Crystal	Space group	System	Method	Remark	Result
Ag2PbBr4	C2/m	+1.5% biaxial strain in the (010) plane, other dimensions held	PBEsol	-	minimum optical phonon frequency ω_min at the Γ point (imaginary modes negative) 12.40 cm^-1
tetragonal ordered PbSn0.5Ge0.5As2	I-4, no. 82	-	r2SCAN	-	mean atomic volume 28.5 A^3/atom
tetragonal AgCu2Ni	P4mm, no. 99	-	MACE-MPA-0 (machine-learned potential)	-	G_H 45.46 GPa; Hill-averaged Young's modulus 121.6 GPa; elastic stiffness c11 194.3 GPa; elastic stiffness c12 66.38 GPa; elastic stiffness c13 113.8 GPa; elastic stiffness c33 147.4 GPa
tetragonal In2Ru	P4/mmm, no. 123	-	LDA	-	formation energy per atom -0.09 eV/atom
orthorhombic ordered W0.75Mo1.25Ta	Imm2, no. 44	-	r2SCAN+SOC	-	formation energy per atom -0.12 eV/atom
Mg3Pd3In	R-3m	-	r2SCAN	-	phonon-limited basal-plane resistivity at 300 K 13.75 μΩ cm; ρ_c (phonon-limited, 300 K) 11.63 μΩ cm; e-ph coupling constant 0.381; electron mean free path at 300 K 11.93 nm
cubic AlCa3O	Pm-3m, no. 221	-	HSE06	without LO-TO splitting	maximum zone-center phonon frequency (no LO-TO splitting) 282 cm^-1
monoclinic ordered Ga0.6In0.4P0.8Sb0.2	Cm, no. 8	constrained to the Ga3In2As4Sb lattice	SevenNet-0 (machine-learned potential)	-	minimum optical phonon frequency ω_min at the Γ point (imaginary modes negative) 59.32 cm^-1
orthorhombic CsHO	Cmc2_1, no. 36	-	r2SCAN+D3(BJ)	without LO-TO splitting	maximum zone-center phonon frequency (no LO-TO splitting) 3602 cm^-1
orthorhombic ClI3Rb2Zn	Immm, no. 71	-	r2SCAN	-	mass density 4.087 g/cm³; average distance from each atom to its closest neighbor 2.977 Å; unit cell dimension a 5.092 Å; length of lattice vector b 5.706 Å; unit-cell edge length c 18.25 Å; mean distance d_avg of the 2 nearest atoms from the Zn site 2.546 Å
tetragonal GaNb2PbSb2	P-4m2, no. 115	-	PET-OMat-S (machine-learned potential)	-	G_H 60.10 GPa; Hill-averaged Young's modulus 151.3 GPa; elastic stiffness c11 148.1 GPa; elastic stiffness c12 89.81 GPa; elastic stiffness c13 67.29 GPa; elastic stiffness c33 198.2 GPa
monoclinic KRbS5	Cm, no. 8	-	r2SCAN	-	CBM effective mass 0.94 m0